Compound, Symmetry, System, Theory, Remark, Substitution energy [eV]
ScNbAs, "P4/nmm, no. 129", "point defect Ti(Sc), 1 in 8", optB88-vdW, doubtful: it includes the strain energy of another functional's geometry, 0.7